{"formula": "Cs2Mg15H32 (cesium magnesium hydride)", "sg": "C2/m, #12", "xc": "HSE06", "calculated band gap [eV]": 3.90}
{"formula": "CsBaSr2Mg7Al9N16", "sg": "P1", "xc": "DD-r2SCANH with spin-orbit coupling", "calculated band gap [eV]": 4.34}
{"formula": "LiDyTe2", "sg": "R-3m", "xc": "HSE06", "remark": "4f levels left out", "calculated band gap [eV]": 1.53}
{"formula": "LiAl6Sb6Br", "sg": "Pmn2_1, #31", "xc": "HSE06", "calculated band gap [eV]": 1.77}
{"formula": "Hf3TaNi4InSn3", "sg": "P-4m2, #115", "xc": "HSE06", "calculated band gap [eV]": 0.46}
{"formula": "NiHf11O24", "sg": "P-1", "xc": "HSE06", "calculated band gap [eV]": 2.25}
{"formula": "Mg2GeTe4", "sg": "I-4, #82", "xc": "HSE06", "calculated band gap [eV]": 1.50}
{"formula": "Cu15Al16RhTe16S16", "sg": "P1, #1", "case": "without spin polarization", "xc": "B3LYP", "calculated band gap [eV]": 1.37}